First-principles data

crystal	system	functional	smallest-magnitude principal component of the carbon-13 HFC tensor [MHz]	¹³C hyperfine principal value A2 (intermediate in magnitude) [MHz]	largest-magnitude principal component of the carbon-13 HFC tensor [MHz]	core-polarization contribution to the ¹³C isotropic hyperfine coupling constant [MHz]
4H-SiC	B–P defect pair (B_C–P_Si), 4H polytype, charge +1, spin 1/2, on the quasi-cubic site of C and the quasi-cubic site of Si, about C1 symmetry, nucleus: C with 4 Si at 1.87 to 1.89 Å, 3.14 Å from the atom with the most spin	HSE06 hybrid DFT	-0.45	-0.87	8.24	-3.15